DFT results

| Crystal | Symmetry | Method | Remark | top zone-centre optical mode [1/cm] |
|---|---|---|---|---|
| YTaSbO | P4/nmm | SevenNet-l3i5 (machine-learned potential) | without LO-TO splitting | 416 |